- CaPb2O5 (P-1): SCAN (remark: doubtful: it includes the strain energy of another functional's geometry) formation energy -1.59 eV/atom